Computed values

At the r2SCAN on HSE06 geometries level, a substitutional Ir atom in C (Fd-3m, no. 227) (charge 0, spin 1/2, about C3v symmetry, nucleus: C with 4 C at 1.50 to 1.56 Å and 1 Ir at 2.50 Å, 2.5 Å from the atom with the most spin, mean of 3 alike) (remark: in a test radical the isotropic part was over 25% off the all-electron value) shows an isotropic ¹³C hyperfine coupling a of -15.2 MHz and an axial ¹³C hyperfine coupling b (A∥ = a + 2b) of 0.63 MHz.

At the PBEsol on HSE06 geometries level, a defect pair of a Mg-on-Si substitution and a B-on-C substitution in 4H-SiC (4H polytype, charge 0, spin 1/2, on the hexagonal site of Si and the quasi-cubic site of C, about C1 symmetry, nucleus: C with 3 Si at 1.83 to 1.85 Å and 1 Mg at 2.07 Å, 3.43 Å from the atom with the most spin) (remark: this charge is never the stable one) shows an isotropic ¹³C hyperfine coupling a of 7.35 MHz, an axial ¹³C hyperfine coupling b (A∥ = a + 2b) of 9.44 MHz and a net spin on the atom (in its Voronoi cell) of 0.096 electrons.